Compound; Space group; Theory; Remark; Heat of formation [eV atom⁻¹]
Al4SbBi3; P-43m; rSCAN; -; -0.08
Ni2CoPt6Cd3; C2/m; DFT (PBEsol); -; -0.09
W2TiC2; Immm; BEEF-vdW; -; -0.32
LiKMoO4; I-4; BEEF-vdW; -; -2.22
Al2Au4TiSc; P4/mmm; r2SCAN meta-GGA; -; -0.62
SrLaKF6; P3; DFT-LDA; doubtful: it includes the strain energy of another functional's geometry; -4.02
Cu2SrSi; P63/mmc; r2SCAN meta-GGA; -; -0.32
TiNiSb; F-43m; DFT-LDA; -; -0.56
TaGaBa2O6; Fm-3m; HSE06 hybrid DFT; -; -2.83
YPt2Ag3; Imm2; r²SCAN+SOC; -; -0.48
Ca2PCl; R-3m; DFT (PBEsol); -; -1.70
Hf2ZrSnSe8; P3m1; r²SCAN+D3(BJ); -; -1.28